## the gas-phase dissociative ionization e⁻ + AsOCl2 → AsOCl⁺ + Cl + 2 e⁻
r2SCAN-D4//ωB97X-D3(BJ) results
remark: not checked against measurements
0 K thermochemical limit for the reaction: 12.13 eV

## gas-phase electron-impact dissociative ionization TiHCl + e⁻ → H⁺ + TiCl + 2e⁻
CCSD(T)//ωB97X-D3(BJ) results
remark: not checked against measurements
0 K thermochemical limit for the reaction: 16.49 eV

## (41-52) twin plane in WC-type WC
r²SCAN results
remark: not checked against measurements
work of separation W_sep to relaxed, clean crystal surfaces: 4.55 J/m²
bulk W_sep on the GB planes: 8.47 J/m²

## RhAl(110)/wz-GaN(0001)/RhAl(110) stack in short circuit, t = 8 cation planes, RhAl (CsCl type) strained to film, abrupt, single-domain, planes numbered along +P
r2SCAN+rVV10 results
remark: not checked against measurements; the electrode is strained by up to 7.4%
out-of-plane polar cation–anion displacement in cation layer 1: 0.66 Å
out-of-plane polar cation–anion displacement in cation layer 2: 0.64 Å
out-of-plane polar cation–anion displacement in cation layer 3: 0.65 Å
out-of-plane polar cation–anion displacement in cation layer 4: 0.65 Å
out-of-plane polar cation–anion displacement in cation layer 5: 0.65 Å
out-of-plane polar cation–anion displacement in cation layer 6: 0.65 Å

## gas-phase reaction Mo2O2F8 → 2 MoOF4
ωB97M(2)//PBE0-D3(BJ) results
remark: not checked against measurements
ΔH_diss at 298 K: 65.7 kJ mol⁻¹

## 211 MAX phase AlNb2C, geometry optimized at the r²SCAN level
PBEsol + Boltzmann transport with a constant mean free path results
remark: the same calculation in r2SCAN missed its lab check; so anisotropic that a polycrystal's value can lie far from the mean
295 K ordinary Hall coeff. (low field, B along a, − for electrons, + for holes): -2.23 ×10⁻¹⁰ m³/C
initial slope dρ_H/dB of the ordinary Hall resistivity at 295 K for B ∥ c (negative if electron-like): -0.805 ×10⁻¹⁰ m³/C
orientation-averaged normal Hall coefficient at 295 K (low field, negative for n-type conduction): -1.76 ×10⁻¹⁰ m³/C

## a Ge dangling bond (backed by three Ge) near the interface of GeO2 on Ge(001), 1.4 Å into the Ge from interface 2
HSE06 results
remark: one site in one model; this method missed its lab check
isotropic Ge-73 hyperfine coupling constant of the atom with the largest spin density, charge state 0: -212.4 MHz

## polar orthorhombic (Pca21) HfO2 with Al on 3.12% of the cation sites and Ta on 3.12% of the cation sites, zero stress, single Hf30AlTaO64 SQS, lowest-energy unconstrained switching path found, 32 f.u. reversed
r2SCAN+rVV10 results
remark: not checked against measurements
transition-state energy for polarization switching, relative to the initial polar state: 61.3 meV per formula unit

## rutile germanium oxide (P42/mnm), N_O defect, neutral defect, S = 1/2, directionally averaged
r2SCAN + T-matrix and Boltzmann transport results
remark: this method missed its lab check; leaves out scattering by the defect's spin or reorientation
threshold defect concentration (10% decrease in lattice thermal conductivity κ_lat, 300 K): 4.7e+20 cm⁻³

## self-supporting (011)-cut sheet of orthorhombic HfO2 (polar space group Pmn2_1, No. 31) made up of 5 layers of cations, Miller indices based on a 3.4 × 5.1 × 3.8 Å unit cell, F⁻ adsorption on the positive face and F-for-O substitution on the negative face, 1 of each per 43 Å² surface cell
r2SCAN on r2SCAN+rVV10 geometries results
remark: not checked against measurements
bulk energy of the parent phase with respect to monoclinic P21/c bulk: 125.0 meV per cation

## Si(110) with a full monolayer of H, one bound to each top Si atom, Mo atom (in ClMoO2; bonded to 2 O and Cl, and to Si of the surface) of the adsorbed product of the step Si-H* + MoO2Cl2 → Si-MoO2Cl* + HCl, coverage 0.80 × 10¹⁴ cm⁻²
HSE06 ΔSCF on r2SCAN+rVV10 geometries results
remark: not checked against measurements; the product may have lower forms; less sure, as electrons probably drifted into a level that the hole pulls down; less sure for a transition metal in a compound
Mo 3d5/2 core-level shift (CLS) referenced to Mo with 2 O and 2 Cl neighbors in the free MoO2Cl2 molecule: -4.20 eV

## α-cristobalite SiO2(101) with 4.9 single silanols per nm², etch step (*O)3SiF + HF(g) → (*O)2SiF2 + *OH (HF breaking the Si-O back bond), 1.63 nm² cell
HSE06-D3(BJ)//r2SCAN+rVV10 results
remark: r2SCAN+rVV10 missed its lab check on barriers
activation energy from the adsorbed state: 1.61 eV
transition-state energy relative to the separated reactants: 0.99 eV
activation barrier in the reverse direction: 0.76 eV

## Y-alloyed AlN in the layered hexagonal phase (layers held flat, 25% Y on cation sites, ordered in full columns along c), Al36Y12N48 periodic cell, no epitaxial constraint, relaxed lattice
LDA results
remark: not checked against measurements
E − Ewz: 263.4 meV per formula unit

## cubic aluminium arsenide, Mg_i defect, charge state +2, free-carrier scattering neglected, defect concentration 1 × 10²⁰ cm⁻³
r2SCAN + T-matrix and Boltzmann transport results
remark: this method missed its lab check on dopants that give free carriers; the defect's scattering is probably a little low
mean phonon-defect scattering rate τ⁻¹ at a frequency of 0.5 THz: 0.0069 ns⁻¹
mean phonon-defect scattering rate τ⁻¹ at a frequency of 1 THz: 0.14 ns⁻¹
mean phonon-defect scattering rate τ⁻¹ at a frequency of 1.5 THz: 0.99 ns⁻¹
mean phonon-defect scattering rate τ⁻¹ at a frequency of 2 THz: 4.6 ns⁻¹
mean phonon-defect scattering rate τ⁻¹ at a frequency of 3 THz: 52 ns⁻¹
mean phonon-defect scattering rate τ⁻¹ at a frequency of 4 THz: 90 ns⁻¹

## gaseous SeO(OH), name: hydroxooxoselenium
ωB97X-D3(BJ) results
ZPE: 0.436 eV

## wurtzite Al0.67Sc0.33N with Ca on 8.33% of the cation sites and O on 8.33% of the anion sites, stress-free, one quasi-random Al28Sc16Ca4N44O4 cell
r²SCAN results
remark: the same calculation in r2SCAN+rVV10 missed its lab check
ε∞ (E ⊥ c): 4.92
ε∞,∥: 5.06